Calculated properties

When In interstitial in a-Ru50Ti50 (relaxed from the largest voids, mean over sites) is calculated with r2SCAN meta-GGA (remark: this method missed its lab check; a learned potential made the glass; some hops end in hardly any well; single hops understate the barrier to diffusion), the barrier of the easiest single hop is 1.12 eV.

When interstitial O near the SiO2/GaN interfaces on both polar faces (0.8 Å into the amorphous SiO2 from interface 1, the Ga face, (0001), of GaN against SiO2, bonded to 2 Ga + 1 Si at charge +1, bonded to 1 Ga + 1 Si at charge -2, Fermi level at the VBM of GaN, against O2 molecules) is calculated with r2SCAN meta-GGA (remark: one site in one model; the defect moves or rebonds away from this site; not checked against measurements), the formation energy (charge +1) is 0.00 eV, the formation energy (charge 0) is -0.07 eV, the formation energy (charge -1) is 1.33 eV and the formation energy (charge -2) is 2.65 eV.

When the nitrogen-strontium pair (N_O–Sr_La) in hexagonal lanthanum oxide (charge +3, at a 4-fold site of O, C1 but nearly Cs symmetry, local vibrational mode: the highest of 3) is calculated with r2SCAN meta-GGA (remark: its lab check passed, but had no case like this), the harmonic wavenumber is 1084 cm-1 and the harmonic wavenumber (¹⁵N in place of ¹⁴N at the defect's N) is 1063 cm-1.

When the elementary reaction Ta(CH3O)4N* + H* → Ta(CH3O)3N* + CH3OH* on ε-TaN(10-11) with N termination is calculated with rev-vdW-DF2 (remark: this method puts whole depositions too far uphill), the reaction energy (each species adsorbed separately) is 0.62 eV.

We ran rev-vdW-DF2 on an ordered monolayer of the carboxylic acid C13H26O2 (R-COOH → RCOO* + H*, R = dodecyl, H* on a surface anion) on bare tetragonal SrTiO3(001), SrO-ended (3.3 molecules per nm², 1 per cell) (remark: this kind of calculation missed its lab check) and found that its monolayer thickness (from the uncoated surface's top atom to the molecules', not counting H) is 11.0 Å.

We ran HSE06 on r²SCAN geometries on an O atom (bonded to 4 Zn; 3.19 Å from the defect) at an O vacancy (charge +2; the missing O was bonded to 4 Zn; nearest metals Zn at 2.3 Å, Zn at 2.4 Å, Zn at 2.6 Å, Zn at 3.3 Å and Zn at 3.4 Å) in amorphous Ga-Zn oxide (Ga:Zn = 1:5) (remark: such values missed their lab check; a learned potential made the glass) and found that its quadrupole coupling C_Q of ¹⁷O is -3.41 MHz.

We ran LAK with a full core hole on r²SCAN geometries on an O atom (neighbours In at 2.10 Å (which has 6 O), In at 2.19 Å (6 O), In at 2.29 Å (6 O), In at 2.39 Å (6 O)) in amorphous In-Zn oxide (In:Zn = 5:1) (defect-free, quenched sample 6, 1 eV broadening, energy scale calibrated to ZnO's measured peak) (remark: such values missed their lab check; a learned potential made the glass) and found that its onset of the O K-edge absorption (where the cross-section reaches 0.25 Mb) is 531.06 eV, its centroid of the O K-edge absorption (over 528 to 548 eV) is 538.14 eV, its peak energy of the O K-edge absorption (1st of 5 peaks) is 532.4 eV, its peak energy of the O K-edge absorption (2nd of 5 peaks) is 535.9 eV, its peak energy of the O K-edge absorption (3rd of 5 peaks) is 538.3 eV and its peak energy of the O K-edge absorption (4th of 5 peaks) is 540.7 eV.

When an N atom (in C4H12N2Sn; bonded to 2 C and Sn) of the adsorbed product of the step O-H* + O-Sn(NMe2)3* → (O)2Sn(NMe2)2* + HNMe2 (earlier: Sn(NMe2)4 binds at O-H and loses NMe2 as HNMe2) on (-111)-oriented monoclinic HfO2 after surface hydroxylation (2.3 × 10¹⁴ terminal and 2.3 × 10¹⁴ bridging OH groups/cm²) (coverage 0.76 per nm²) is calculated with r²SCAN on r²SCAN+rVV10 geometries (remark: the product may have lower forms), the Bader charge of N (ground state) is -1.25 e, the Bader charge of N (with the core hole, counting its charge) is -1.17 e and the adsorbate's gain of Bader electrons with the core hole (which overstates the charge transfer) is 0.22.

When a Cl atom (bonded to Si, and to Rh of the surface; one of 2 alike) of intact adsorbed SiMe2Cl2 on bare Rh(111) (coverage 1.01 per nm²) is calculated with PBEsol ΔSCF on r²SCAN+rVV10 geometries (remark: not checked against measurements; at best metastable, as a reacted form is lower), the core-level Cl 2p3/2 binding-energy shift (relative to Cl bonded to Si in gaseous SiMe2Cl2, after adding the adsorbate-free surface's work function) is -0.54 eV.

We ran HSE06 ΔSCF on r²SCAN geometries on the antimony-fluorine pair (Sb_Ge–F_i) in diamond-cubic germanium [Fd-3m] (at the measured lattice, charge 0, atom: Ge with 3 Ge at 2.43 to 2.46 Å, 1 Sb at 2.62 Å and 1 F at 2.92 Å, 2.6 Å from the defect) (remark: such values missed their lab check; one k-point can split like atoms by about 0.3 eV) and found that its core-level Ge 2p binding-energy shift (relative to the perfect crystal) is 0.10 eV.

We ran RPBE on r²SCAN geometries on a lanthanum-on-aluminum substitution in AlSc [Pm-3m] (remark: not checked against measurements; may not be converged with the cell's size) and found that its solution energy (against bulk La and bulk Al) is 2.57 eV.

We ran ωB97X-D3(BJ) on the product complex of the gas-phase abstraction Ta(CH3O)5 + OH → Ta(CH3O)4(HCHO) + H2O (doublet) and found that its C-H distance (bond that the reaction breaks) is 2.10 Å, its C-H Mayer bond order (bond that the reaction breaks) is 0.16, its O-H distance (bond that the reaction forms) is 0.98 Å and its O-H Mayer bond order (bond that the reaction forms) is 0.90.

We ran DFT (PBEsol) on nitrogen diffusion along the Σ=5 (001) twist boundary of face-centred cubic Cu (remark: the same calculation in r2SCAN missed its lab check; may depend on the cell's width) and found that its activation energy including any defect formation (along [310]) is 0.49 eV, its activation energy including any defect formation (along [-130]) is 0.50 eV, its activation energy in the easiest direction minus the bulk's is -0.59 eV and its activation energy in the easiest direction minus the bulk's, plus the segregation energy is -1.26 eV.

When a surface Ta atom (bonded to 10 Ta, and to 2 Cl of the adsorbate; 0.1 Å above the adsorbate-free surface's top heavy atom; one of 2 alike) beside reacted MoCl5 (split into Mo (on Ta) and 5 × Cl (on Ta)) on bare Ta(110) (coverage 0.81 per nm²) is calculated with r²SCAN+rVV10 (remark: other products may be lower), the shortest bond length Ta-Ta is 2.71 Å, the longest bond length Ta-Ta is 3.36 Å, the shortest bond length Ta-Cl (to the adsorbate) is 2.57 Å and the longest bond length Ta-Cl (to the adsorbate) is 2.94 Å.

We ran r²SCAN+rVV10//rev-vdW-DF2 on Ir(cyclo[C(CH2)CHCHCHCH]) on O-precovered Ir(211) (3.7 O atoms/nm²) (1.09 nm² cell) (remark: the same calculation in rev-vdW-DF2 missed its lab check on clean surfaces) and found that its formation energy (against Ir(s), CH4(g) and H2(g)) is 5.38 eV.

When Al(CH3CH(CH2)CH3) adsorbed on Al-terminated Ni2Al3(10-11) is calculated with rev-vdW-DF2, the work function change on adsorption (one adsorbate per 1.21 nm²) is 0.03 eV and the highest harmonic wavenumber of the adsorbate is 2999 cm-1.

When the formation of Cu(CH3N(CH3)CH2C(CH3)O)(dmap) and H2 from Cu(dmap)2 and atomic hydrogen by gas-phase abstraction (dmap: 1-dimethylamino-2-propoxide) is calculated with transition-state theory with Eckart tunneling on PBE0-D3(BJ)//ωB97X-D3(BJ) (remark: not checked against measurements; spin-contaminated), the log10 of the rate constant in cm³ molecule⁻¹ s⁻¹ (100 °C, high-pressure limit) is -10.1, the log10 of the rate constant in cm³ molecule⁻¹ s⁻¹ (200 °C, high-pressure limit) is -10.2, the log10 of the rate constant in cm³ molecule⁻¹ s⁻¹ (300 °C, high-pressure limit) is -10.3 and the log10 of the rate constant in cm³ molecule⁻¹ s⁻¹ (400 °C, high-pressure limit) is -10.3.

We ran HSE06 ΔSCF on r²SCAN geometries on the O atom (of those within 4 Å) whose 1s level changes most at interstitial H (charge -1) in amorphous mixed oxide of indium, gallium and zinc in the atomic proportions 1:3:6 (remark: not checked against measurements; a learned potential made the glass; some sites include a lasting rearrangement of the glass; most sites probably have a lower form) and found that its scatter (1σ) of the core-level O 1s binding-energy shift (over 32 sites) is 0.48 eV.

We ran r²SCAN ΔSCF on a Zn atom (with a share of the trapped electrons; neighbours O at 1.86 and 2.01 Å; H at 2.00 Å; nearest metal In at 2.57 Å; 2.0 Å from the defect) at an O vacancy holding one H (charge -1; as H on metal; the missing O was bonded to 1 In and 3 Zn; nearest metals Zn at 1.7 Å, Zn at 1.9 Å, Zn at 2.0 Å, In at 2.4 Å and Zn at 3.6 Å) in amorphous mixed oxide of indium, gallium and zinc in the atomic proportions 1:1:4 (remark: not checked against measurements; a learned potential made the glass; it may ionize in a larger cell; metals trap two of the electrons, and in HSE06 such forms are almost never as stable as charge +1; includes a lasting rearrangement of the glass; without the cell's charged background, about 0.2 eV higher per unit of positive charge) and found that its core-level Zn 2p binding-energy shift (relative to its element's mean in the defect-free film) is 0.19 eV.

We ran PBEsol ΔSCF on r²SCAN+rVV10 geometries on a C atom (in C7H12HfNO; bonded to 3 H and N; one of 2 alike) of the adsorbed product of the step O-Hf(C5H5)(NMe2)2* + H2O → O-Hf(C5H5)(NMe2)(OH)* + HNMe2 (earlier: HfCp(NMe2)3 binds at O-H and loses NMe2 as HNMe2) on hydroxylated (001) face of monoclinic-phase ZrO2 bearing 7.5 bridging OH groups per square nanometer (coverage 0.93 per nm²) (remark: not checked against measurements; the product may have lower forms) and found that its core-level C 1s binding-energy shift (relative to C bonded to 3 H and N in gaseous HfCp(NMe2)3) is -0.50 eV.

When Al on Sn's site in rutile SnO2 [P42/mnm] (net spin 2 μB at charge +1 and 1 μB at charge 0) is calculated with HISS (remark: from an extrapolated curve; such barriers missed their lab check, and real ones can be far lower), the classical capture barrier from the configuration-coordinate curves (electron capture at charge +1) is 0.47 eV.

We ran HSE06 on r²SCAN+rVV10 geometries on Pca2₁ HfO2 with Al on 3.12% and V on 3.12% of the cation sites (stress-free, one quasi-random Hf30AlVO64 cell, uniform polarization reversal with the polar and spacer layers swapping roles) (remark: not checked against measurements; may be too low, as this method's own top may lie elsewhere) and found that its switching barrier is 14.8 meV per formula unit.

We ran r²SCAN+rVV10 on wurtzite GaN with Ca on 16.7% of the cation sites and Si on 16.7% of the cation sites ((0001) film at +2% biaxial strain, one quasi-random Ga32Ca8Si8N48 cell, lowest unconstrained path found for polarization reversal in 48 formula units) and found that its volume per cation site (at the transition state) is 24.32 Å³, its c/a ratio (at the transition state) is 1.566 and its computed band gap (at the transition state) is 1.64 eV.

When indium diffusing by the vacancy mechanism in NbB2 (niobium diboride) [P6/mmm] (on Nb's site, paired with a vacancy of Nb) is calculated with RPBE on r²SCAN geometries (remark: not checked against measurements; activation energies built on it missed their lab check), the migration barrier (within the (001) plane) is 5.47 eV, the upper bound on the migration barrier (in all three dimensions) is 7.85 eV and the top of the highest hop in which the guest moves (above the lowest guest-vacancy pair) is 0.86 eV.